Computed values

[HSE06-D3(BJ)//r2SCAN+rVV10 with a ωB97M-V cluster correction] α-SiO2 (quartz) (10-10) with 7.6 vicinal Si–OH per nm², etch step (*O)2SiF2 + Cl2(g) → (*O)SiClF2 + *OCl (Cl2 breaking the Si-O back bond; once the site has reacted with 1 HF), lateral cell size: 1.31 nm² (remark: not checked against measurements): adsorption energy before reaction (negative if bound) = -0.32 eV, reaction energy (from the separated reactants to the product) = 2.14 eV
[r2SCAN+rVV10] (110) surface of germanium with every outermost atom terminated by a single hydrogen atom, etch step (*Ge)(*GeH)2Ge(CH3) + H2O(g) → (*Ge)(*GeH)Ge(CH3)(OH) + *GeH2 (H2O breaking the Ge-Ge chain bond), lateral cell size: 1.36 nm² (remark: not checked against measurements): adsorption energy before reaction (negative if bound) = -0.19 eV, reaction energy (from the separated reactants to the product) = 1.39 eV, reaction energy (from the separated reactants to the product, at the best site found) = 1.24 eV
[HSE06-D3(BJ)//r2SCAN+rVV10] Si(110) with H termination away from the reaction site, reaction GeCl4(g) → GeCl3* + Cl* (dissociative adsorption) at two top atoms that face each other across a trough (bare Si and bare Si), 1.25 nm² simulation cell (remark: not checked against measurements): adsorption energy before reaction (negative if bound) = -0.51 eV, reaction energy (from the separated reactants to the product) = -3.16 eV